DFT results

Ti₃Pd₄Sb₄ (titanium palladium antimonide) (space group Pm, No. 6) by DFT (r2SCAN) -> resistivity times mean free path along worst axis 82.1 ×10⁻¹⁶ Ω m²
Sr2RhIrAl4 (space group Amm2) by DFT (r2SCAN) -> resistivity times mean free path along worst axis 50.5 ×10⁻¹⁶ Ω m²
intermetallic CaNi₃Al₂ (space group P6/mmm, No. 191) by DFT (r2SCAN) -> resistivity times mean free path along worst axis 38.4 ×10⁻¹⁶ Ω m²
intermetallic YMgGaSn (space group Pmmm, No. 47) by DFT (r2SCAN) -> resistivity times mean free path along worst axis 14.3 ×10⁻¹⁶ Ω m²
CuZnAl2 (space group R-3m) by DFT (r2SCAN) -> resistivity times mean free path along worst axis 13.9 ×10⁻¹⁶ Ω m²
Ba3In4Sn7 (space group C2/m) by DFT (r2SCAN) -> resistivity times mean free path along worst axis 66.1 ×10⁻¹⁶ Ω m²
Nb₆PtC₄ (niobium platinum carbide) (space group Cmcm, No. 63) by DFT (r2SCAN) -> resistivity times mean free path along worst axis 31.7 ×10⁻¹⁶ Ω m²
SrAg2Zn (space group Cmcm) by DFT (r2SCAN) -> resistivity times mean free path along worst axis 21.5 ×10⁻¹⁶ Ω m²
intermetallic Ta₅Ru₃ (space group Cmmm, No. 65) by DFT (r2SCAN) -> resistivity times mean free path along worst axis 22.7 ×10⁻¹⁶ Ω m²
intermetallic Ba₂Pt₇Al₁₂ (space group P6̄, No. 174) by DFT (r2SCAN) -> resistivity times mean free path along worst axis 45.9 ×10⁻¹⁶ Ω m²
PtTe5 (space group Cmmm) by r²SCAN+rVV10 -> resistivity times mean free path along worst axis 724 ×10⁻¹⁶ Ω m²
BaSrPd2Tl4 (space group Amm2) by DFT (r2SCAN) -> resistivity times mean free path along worst axis 23.2 ×10⁻¹⁶ Ω m²